rev-vdW-DF2 gives H atom on the mixed Al/Ir-terminated IrAl(110) surface bearing 2.9 N(CH₃)₂/nm² (surface cell area 1.02 nm²) a shortest H-Ir distance (adsorbate H, surface Ir) of 1.63 Å.